How well do first-principles methods describe PdNiGe (P4/nmm)?

Lattice constant c
- calculated, PBE: 6.297 Å
- calculated, PBEsol: 6.21 Å
- calculated, r2SCAN: 6.214 Å
- measured: 6.272 Å (PbFCl type, X-ray diffraction)

Lattice constant a
- calculated, PBEsol: 3.583 Å
- calculated, PBE: 3.64 Å
- calculated, r2SCAN: 3.61 Å
- measured: 3.595 Å (PbFCl type, X-ray diffraction)

Density
- calculated, PBE: 9.459 g/cm³
- calculated, r2SCAN: 9.75 g/cm³
- calculated, PBEsol: 9.883 g/cm³
- measured: 9.74 g/cm³ (PbFCl type, X-ray density, X-ray diffraction)